We ran GGA-PBE on hexagonal Ga₂MgBe₉ (No. 189) (remark: doubtful: it includes the strain energy of another functional's geometry) and found that its energy of mixing ΔE_mix (reference states: Be₃Mg and Be₃Ga, both in space group P6̄m2) is -48.64 meV/atom.